Computed values

Q: What does B2GP-PLYP-D3(BJ)//ωB97X-D3(BJ) give for the gas-phase electron-impact dissociative ionization e + HfClBr$_3$ → HfClBr$_2$⁺ + Br + 2e (remark: not checked against measurements)?
A: The thermochemical threshold energy at 0 K is 12.21 eV.

Q: What does ωB97M-V//ωB97X-D3(BJ) give for electron-impact dissociative attachment of SeHF gas forming SeH and F⁻ (remark: not checked against measurements)?
A: The thermochemical threshold energy at 0 K is -0.07 eV.

Task: estimate the r2SCAN-D4//ωB97X-D3(BJ) result for the gas-phase ion-pair formation e⁻ + Zn(OtBu) → Zn⁺ + OtBu⁻ + e⁻ (remark: not checked against measurements).
Answer: thermochemical threshold energy at 0 K 9.09 eV

Q: What does CCSD(T)//ωB97X-D3(BJ) give for loss of neutral CF$_3$ on electron ionization of gas-phase Zn(CF$_3$) to leave Zn⁺ and 2 free electrons (remark: not checked against measurements)?
A: The thermochemical threshold energy at 0 K is 10.14 eV.

Task: estimate the B2GP-PLYP-D3(BJ)//ωB97X-D3(BJ) result for the gas-phase dissociative ionization e⁻ + OsOCl3 → OsOCl2 + Cl⁺ + 2 e⁻ (remark: not checked against measurements).
Answer: thermochemical threshold energy at 0 K 15.42 eV

Task: estimate the ωB97M-V//ωB97X-D3(BJ) result for the gas-phase electron-impact dissociative ionization e + SnO(OH)$_2$ → Sn(OH)$_2$⁺ + O + 2e (remark: not checked against measurements).
Answer: thermochemical threshold energy at 0 K 11.77 eV

Q: What does B2GP-PLYP-D3(BJ)//ωB97X-D3(BJ) give for the gas-phase dissociative electron attachment e⁻ + SiF3(NEt2) → SiF2(NEt2)⁻ + F (remark: not checked against measurements)?
A: The thermochemical threshold energy at 0 K is 5.25 eV.

Task: estimate the CCSD(T)//ωB97X-D3(BJ) result for loss of neutral OH on electron ionization of gas-phase Sr(OH) to leave Sr⁺ and 2 free electrons (remark: not checked against measurements).
Answer: thermochemical threshold energy at 0 K 9.71 eV